[r²SCAN+rVV10] C9H10ClFO2S (space group P-1): energy above hull = 240 meV/atom, cohesive energy = 4.62 eV/atom, density = 1.63 g/cm³
[r²SCAN shifted to the HSE06 gap] Mg1 Np1 S5 Sr2 (space group Cmc21): calculated onset above band gap = 0.13 eV, onset of direct absorption at 10 per μm = 3.34 eV, direct absorption at 589 nm = 0.00 per μm, efficiency of an ideal solar cell 0.5 μm thick by direct absorption = 8.9 %
[r2SCAN] Cu5 Mg2 Zn5 (space group Pmmm): volume = 14.5 Å³/atom
[r2SCAN] orthorhombic EuNbO3: quadrupole coupling size (Nb) = 4.96 MHz, highest NQR line (Nb) = 0.823 MHz
[r2SCAN] Nb1 P2 Si2 Ta1 (space group P4mm): elastic constant (C11) = 335 GPa, elastic constant (C12) = 94.9 GPa, elastic constant (C13) = 86.4 GPa, elastic constant (C33) = 420 GPa, elastic constant (C44) = 66.5 GPa, elastic constant (C66) = 157 GPa
[r²SCAN+U] F1 Fe1 O1 (space group P21/c): electrons per atom (filled shells, Fe 3d) = 5.6, band centre from the valence band top (filled shells, Fe 3d) = -5.38 eV, electrons per atom (filled shells, O 2p) = 5.1, band centre from the valence band top (filled shells, O 2p) = -2.36 eV, electrons per atom (filled shells, F 2p) = 5.7, band centre from the valence band top (filled shells, F 2p) = -4.18 eV
[r2SCAN] Zr2ZnGa9 (space group P4/mmm): permittivity at 633 nm (ε1) = -16, permittivity at 633 nm (ε2) = 33
[r²SCAN+U] SrCuMgF6 (space group C2/c): nearest neighbours (Cu–F) = 1.90 Å, nearest neighbours (Mg–F) = 1.96 Å, nearest neighbours (Sr–F) = 2.43 Å
[r2SCAN] C1 Hf4 N2 (space group C2/m): plasma frequency = 3.82 eV, rms Fermi velocity = 5.52 ×10⁵ m/s, resistivity times mean free path = 19.1 ×10⁻¹⁶ Ω m², lowest plasma frequency = 3.44 eV, highest plasma frequency = 4.42 eV, resistivity times mean free path along best axis = 14.3 ×10⁻¹⁶ Ω m²
[r2SCAN] Hg2 O5 Te1 (space group Pna21): calculated least direct gap = 0.98 eV, calculated band gap with spin-orbit coupling = 0.98 eV
[r2SCAN] C3 Ge3 Sc4 Ti2 (space group C2/c): energy of formation = -0.84 eV/atom
[r²SCAN+rVV10] Am1 Cl3 Cs1 (space group P4/mbm): field gradient Vzz (Cs) = 6.69 ×10²¹ V/m², field gradient's asymmetry (Cs) = 0.61, quadrupole coupling size (Cs) = 0.555 MHz, highest NQR line (Cs) = 0.114 MHz
[r2SCAN] Ag4Au8In (space group Pmm2): colour CIELAB (L*) = 90, colour CIELAB (a*) = 1, colour CIELAB (b*) = 20, colour CIELAB (C*) = 20
[r²SCAN+U+rVV10] MnH2P3O10·2H2O (space group P2/c): energy of formation = -1.83 eV/atom
[r2SCAN] O1 Sc2 Sn2 Ti2 (space group I4/mmm): mean Bader charge (Sc) = 1.48 e, mean Bader charge (Ti) = 1.12 e, mean Bader charge (Sn) = -1.84 e, mean Bader charge (O) = -1.52 e
[r2SCAN] C1 Ca1 O3 (space group P21): electron density of states mass = 2.8 m_e, effective density of conduction states at 300 K = 1.1e+20 per cm³, distance to the next conduction band = 0.42 eV, hole mass = 3.9 m_e, hole density of states mass = 6.0 m_e, effective density of valence states at 300 K = 3.7e+20 per cm³